Crystal  Functional  Optimal orientation-averaged n-type S²σ from a model fitted to full e-ph matrix elements [μW/(cm K²)]
sulvanite-type copper tantalum telluride  a model fitted to full electron-phonon transport (PBEsol, on bands fitted to HSE06's, with spin-orbit coupling)  32